First-principles data

formula & case & method & remark & result \\
\hline
CH-covered Rh(111) & cell cross-section 1.01 nm^2 & r2SCAN+rVV10//rev-vdW-DF2 & the slab's lower magnetic state isn't used & mean formation energy per adsorbate (13.9 per nm², against CH4(g) and H2(g)) 1.24 eV; mean formation energy per adsorbate (15.9 per nm², against CH4(g) and H2(g)) 1.40 eV \\
bare Si(001)-(2×1) surface, biaxial strain −1.5% & reaction Sb (adatom) + Si (top layer) → Sb (top layer) + Si (adatom) (incorporation of an adatom), periodic surface cell, 2.29 nm² & r2SCAN+rVV10 & - & mean length of the Sb atom's bonds to the host (as an adatom) 2.61 Å; mean length of the Sb atom's bonds to the host (in the top layer) 2.61 Å \\